Simulation summary

FeCoPtNi (P4mm)
functional: EAM (force field)
lowest ω$_{opt}$(Γ) (< 0 if imaginary): 108.5 cm^-1

NiLiO$_6$I (P312, trigonal)
functional: DFT (PBE)
lowest ω$_{opt}$(Γ) (< 0 if imaginary): 149.1 cm^-1

NbHfCN (P4/mmm, tetragonal)
functional: DFT (PBE)
lowest ω$_{opt}$(Γ) (< 0 if imaginary): 168.4 cm^-1

In$_5$PAsSb$_3$ (R3m, rhombohedral)
functional: MACE-MPA-0 (machine-learned potential)
lowest ω$_{opt}$(Γ) (< 0 if imaginary): 26.05 cm^-1

Al$_2$GaIn$_2$Sb$_5$ (R3m, rhombohedral)
functional: DFT (PBE)
lowest ω$_{opt}$(Γ) (< 0 if imaginary): 25.91 cm^-1

Sc4InN5 (C2/m)
functional: PET-MAD-S 1.6 (machine-learned potential)
lowest ω$_{opt}$(Γ) (< 0 if imaginary): 141.0 cm^-1

CoRuSi$_2$ (P2$_1$, monoclinic)
functional: PET-OMat-S (machine-learned potential)
lowest ω$_{opt}$(Γ) (< 0 if imaginary): 139.2 cm^-1

PtSnS$_4$ (P2/m, monoclinic)
functional: PET-OMat-S+D3(BJ) (machine-learned potential)
lowest ω$_{opt}$(Γ) (< 0 if imaginary): 101.6 cm^-1

Nb2MoCN2 (P-6m2)
functional: DFT (PBE)
lowest ω$_{opt}$(Γ) (< 0 if imaginary): 155.3 cm^-1

SnAgAu$_2$ (P$\bar{6}$m2, hexagonal)
functional: PET-OMat-S (machine-learned potential)
lowest ω$_{opt}$(Γ) (< 0 if imaginary): 69.37 cm^-1

MoTiSi$_2$ (P$\bar{6}$m2, hexagonal)
functional: PET-OMat-S (machine-learned potential)
lowest ω$_{opt}$(Γ) (< 0 if imaginary): 176.7 cm^-1

Al$_5$Cu$_4$Fe (P4/mmm, tetragonal)
functional: PET-OMat-S (machine-learned potential)
lowest ω$_{opt}$(Γ) (< 0 if imaginary): 74.33 cm^-1

Sn$_2$CuAu (P$\bar{3}$m1, trigonal)
functional: PET-OMAD-S (machine-learned potential)
lowest ω$_{opt}$(Γ) (< 0 if imaginary): 81.45 cm^-1

AgInSe$_2$ (silver indium selenide) (P3m1, trigonal)
functional: DFT (PBEsol)
lowest ω$_{opt}$(Γ) (< 0 if imaginary): 24.93 cm^-1

MoW$_2$Si$_6$ (C222, orthorhombic)
functional: PET-OMat-S (machine-learned potential)
lowest ω$_{opt}$(Γ) (< 0 if imaginary): 141.1 cm^-1

AlCuAg (P3m1, trigonal)
functional: EAM (force field)
lowest ω$_{opt}$(Γ) (< 0 if imaginary): 77.66 cm^-1